{"compound": "perovskite SrTiO3 with 1 La for Sr and 1 Al for Ti in 4 formula units", "system": "lowest arrangement found, (001) film at -1% biaxial strain, space group P2, pseudocubic axes a ≤ b, single domain at 0 K and fixed strain", "method": "DFT-LDA", "remark": "the same calculation in r2SCAN+rVV10 missed its lab check; for one orientation of the dopants; omits the quantum motion that keeps real SrTiO3 non-polar", "cross-plane relative permittivity εr from the D–E chord between ±1 MV/cm": 57.4, "electric-field-induced polarisation at 1 MV/cm along the stiffer of the two film-normal directions [μC/cm²]": 4.97, "out-of-plane Wst at 1 MV/cm (stiffer field polarity) [J/cm³]": 2.44}
{"compound": "C-doped rutile TiO2 (1 C replacing Ti in 8 formula units)", "system": "stress-free, space group Cm, the ideal rutile cell's axes a ≤ b, single domain at 0 K and fixed strain", "method": "r²SCAN+rVV10 with PBEsol's Born charges and ε∞", "remark": "this method missed its lab check; the cell is polar, so this may be a frozen ferroelectric's response; undoped rutile TiO2 comes out much too soft", "dielectric constant along c between fields of ±1 MV/cm": 92.5, "induced polarization along c at 1 MV/cm [μC/cm²]": 8.10, "stored energy density at 1 MV/cm along the c axis [J/cm³]": 4.02}
{"compound": "rutile-phase TiO2 containing 1 B and 1 Ta in place of Ti atoms per 8 formula units", "system": "lowest arrangement found, stress-free, space group P1, the ideal rutile cell's axes a ≤ b, single domain at 0 K and fixed strain", "method": "r²SCAN+rVV10 with PBEsol's Born charges and ε∞", "remark": "this method missed its lab check; seems to include a switch that may be irreversible; the cell is polar, so this may be a frozen ferroelectric's response; undoped rutile TiO2 comes out much too soft", "relative permittivity εr in the b direction from the D–E chord between ±1 MV/cm": 128, "b-axis induced polarization at E = 1 MV/cm (stiffer bias polarity) [μC/cm²]": 8.02, "charged energy density for a b-axis field of 1 MV/cm with the dielectrically stiffer polarity [J/cm³]": 3.71, "induced polarization ΔP at E = 1 MV/cm in the more polarizable sense of b [μC/cm²]": 14.44, "energy stored per unit volume in a 1 MV/cm field along the softer of the ±b directions [J/cm³]": 6.04}
{"compound": "(100)-oriented anatase TiO2/ZrO2 superlattice", "system": "1 and 1 cation planes in turn, stress-free, space group P21/m, the ideal anatase cell's axes, single domain at 0 K and fixed strain", "method": "DFT-LDA", "remark": "the same calculation in r2SCAN+rVV10 missed its lab check", "relative permittivity perpendicular to the layers, evaluated between ±1 MV/cm": 25.2, "out-of-plane polarisation induced by a field of 1 MV/cm [μC/cm²]": 2.14, "stored energy density U at 1 MV/cm along the stacking direction [J/cm³]": 1.07}
{"compound": "rutile TiO2 with 1 Al for Ti and 1 Ta for Ti in 8 formula units", "system": "lowest arrangement found, (110) film clamped to the lattice of MoO2, space group Cm, the ideal rutile cell's axes a ≤ b, single domain at 0 K and fixed strain", "method": "DFT-LDA", "remark": "the same calculation in r2SCAN+rVV10 missed its lab check; for one orientation of the dopants; the cell is polar, so this may be a frozen ferroelectric's response; undoped rutile TiO2 comes out much too soft", "cross-plane relative permittivity εr from the D–E chord between ±1 MV/cm": 68.7, "change in out-of-plane polarization from 0 to 1 MV/cm [μC/cm²]": 5.99, "energy-storage density W at 1 MV/cm normal to the film [J/cm³]": 2.96}
{"compound": "Ruddlesden-Popper Sr2TiO4", "system": "(001) film clamped to the lattice of SrMoO3, space group Fmm2, the ideal Ruddlesden-Popper cell's axes a ≤ b, single domain at 0 K and fixed strain", "method": "r²SCAN+rVV10 with PBEsol's Born charges and ε∞", "remark": "this method missed its lab check; functionals disagree on how polar it is; the cell is polar, so this may be a frozen ferroelectric's response", "cross-plane relative permittivity εr from the D–E chord between ±1 MV/cm": 17.1, "change in out-of-plane polarization from 0 to 1 MV/cm [μC/cm²]": 1.42, "energy-storage density W at 1 MV/cm normal to the film [J/cm³]": 0.72}
{"compound": "perovskite compound SrTiO3", "system": "(111) film clamped to the lattice of SrVO3, space group P-1, pseudocubic axes a ≤ b ≤ c, single domain at 0 K and fixed strain", "method": "DFT-LDA", "remark": "the same calculation in r2SCAN+rVV10 missed its lab check; omits the quantum motion that keeps real SrTiO3 non-polar", "cross-plane relative permittivity εr from the D–E chord between ±1 MV/cm": 176, "change in out-of-plane polarization from 0 to 1 MV/cm [μC/cm²]": 15.47, "energy-storage density W at 1 MV/cm normal to the film [J/cm³]": 6.89}
{"compound": "rutile modification of TiO2", "system": "(111) film at +2% biaxial strain, space group C2, the ideal rutile cell's axes a ≤ b, single domain at 0 K and fixed strain", "method": "r²SCAN+rVV10 with PBEsol's Born charges and ε∞", "remark": "this method missed its lab check; functionals give different space groups; undoped rutile TiO2 comes out much too soft", "cross-plane relative permittivity εr from the D–E chord between ±1 MV/cm": 237, "change in out-of-plane polarization from 0 to 1 MV/cm [μC/cm²]": 20.92, "energy-storage density W at 1 MV/cm normal to the film [J/cm³]": 10.39}
{"compound": "anatase polymorph of TiO2 with 1 Zn and 2 Ta incorporated substitutionally at Ti sites for every 8 formula units", "system": "lowest arrangement found, stress-free, space group Cm, the ideal anatase cell's axes a ≤ b, single domain at 0 K and fixed strain", "method": "DFT (PBEsol)", "remark": "the same calculation in r2SCAN+rVV10 missed its lab check; the cell is polar, so this may be a frozen ferroelectric's response", "a-axis relative permittivity between −1 and +1 MV/cm": 73.7, "change in a-axis polarization from 0 to 1 MV/cm [μC/cm²]": 6.44, "energy storage density (ESD) for a field of 1 MV/cm parallel to a [J/cm³]": 2.79}
{"compound": "vacancy-containing SrHfO3 perovskite (1 Sr-site and 1 O-site vacancy in 8 formula units)", "system": "lowest arrangement found, stress-free, space group Pm, pseudocubic axes a ≤ b ≤ c, single domain at 0 K and fixed strain", "method": "DFT (PBEsol)", "remark": "not checked against measurements", "dielectric constant along c between fields of ±1 MV/cm": 26.6, "induced polarization along c at 1 MV/cm [μC/cm²]": 2.27, "stored energy density at 1 MV/cm along the c axis [J/cm³]": 1.13}
{"compound": "coherent rutile TiO2/GeO2 multilayer with periodic (100) stacking", "system": "3 and 3 cation planes in turn, stress-free, space group P2/m, the ideal rutile cell's axes, single domain at 0 K and fixed strain", "method": "DFT-LDA", "remark": "the same calculation in r2SCAN+rVV10 missed its lab check; undoped rutile TiO2 comes out much too soft", "relative permittivity perpendicular to the layers, evaluated between ±1 MV/cm": 26.7, "out-of-plane polarisation induced by a field of 1 MV/cm [μC/cm²]": 2.27, "stored energy density U at 1 MV/cm along the stacking direction [J/cm³]": 1.13}
{"compound": "perovskite SrHfO3 with 1 N for O and 1 F for O in 8 formula units", "system": "lowest arrangement found, stress-free, space group P1, pseudocubic axes a ≤ b ≤ c, single domain at 0 K and fixed strain", "method": "DFT (PBEsol)", "remark": "not checked against measurements", "dielectric constant along c between fields of ±1 MV/cm": 29.5, "induced polarization along c at 1 MV/cm [μC/cm²]": 2.52, "stored energy density at 1 MV/cm along the c axis [J/cm³]": 1.26}
{"compound": "rutile TiO2 with 2 Ti replaced by Al and 1 oxygen vacancy in a supercell of 16 formula units", "system": "one quasi-random cell, stress-free, space group Cm, the ideal rutile cell's axes a ≤ b, single domain at 0 K and fixed strain", "method": "r²SCAN+rVV10 with PBEsol's Born charges and ε∞", "remark": "this method missed its lab check; the cell is polar, so this may be a frozen ferroelectric's response; undoped rutile TiO2 comes out much too soft", "dielectric constant along c between fields of ±1 MV/cm": 148, "field-induced polarisation along c at 1 MV/cm, stiffer sense [μC/cm²]": 12.19, "volumetric energy density stored at a c-axis bias of 1 MV/cm of the stiffer polarity [J/cm³]": 5.64, "field-induced polarization at 1 MV/cm along c (softer field polarity) [μC/cm²]": 13.81, "dielectric energy storage density at 1 MV/cm along the more polarizable of the +c and −c directions [J/cm³]": 6.51}
{"compound": "anatase TiO2 with 3 Ti replaced by Te in a supercell of 8 formula units", "system": "one quasi-random cell, stress-free, space group P1, the ideal anatase cell's axes a ≤ b, single domain at 0 K and fixed strain", "method": "DFT-LDA", "remark": "the same calculation in r2SCAN+rVV10 missed its lab check; the anatase cell is partly reconstructed; the cell is polar, so this may be a frozen ferroelectric's response", "dielectric constant along c between fields of ±1 MV/cm": 41.8, "field-induced polarisation along c at 1 MV/cm, stiffer sense [μC/cm²]": 3.57, "volumetric energy density stored at a c-axis bias of 1 MV/cm of the stiffer polarity [J/cm³]": 1.77, "field-induced polarization at 1 MV/cm along c (softer field polarity) [μC/cm²]": 3.65, "dielectric energy storage density at 1 MV/cm along the more polarizable of the +c and −c directions [J/cm³]": 1.83}
{"compound": "rutile TiO2 with 1 Mg for Ti and 1 O vacancy in 8 formula units", "system": "lowest arrangement found, (110) film clamped to the lattice of SnO2, space group P1, the ideal rutile cell's axes a ≤ b, single domain at 0 K and fixed strain", "method": "DFT-LDA", "remark": "the same calculation in r2SCAN+rVV10 missed its lab check; for one orientation of the dopants; the cell is polar, so this may be a frozen ferroelectric's response; undoped rutile TiO2 comes out much too soft", "cross-plane relative permittivity εr from the D–E chord between ±1 MV/cm": 31.4, "change in out-of-plane polarization from 0 to 1 MV/cm [μC/cm²]": 2.69, "energy-storage density W at 1 MV/cm normal to the film [J/cm³]": 1.34}
{"compound": "anatase-phase TiO2 with 1 Ti replaced by Al and 1 O replaced by Cl in a cell of 16 formula units", "system": "lowest arrangement found, stress-free, space group P1, the ideal anatase cell's axes a ≤ b, single domain at 0 K and fixed strain", "method": "DFT (PBEsol)", "remark": "the same calculation in r2SCAN+rVV10 missed its lab check; the cell is polar, so this may be a frozen ferroelectric's response", "relative permittivity εr in the b direction from the D–E chord between ±1 MV/cm": 93.3, "b-axis induced polarization at E = 1 MV/cm (stiffer bias polarity) [μC/cm²]": 6.54, "charged energy density for a b-axis field of 1 MV/cm with the dielectrically stiffer polarity [J/cm³]": 3.19, "induced polarization ΔP at E = 1 MV/cm in the more polarizable sense of b [μC/cm²]": 9.81, "energy stored per unit volume in a 1 MV/cm field along the softer of the ±b directions [J/cm³]": 4.69}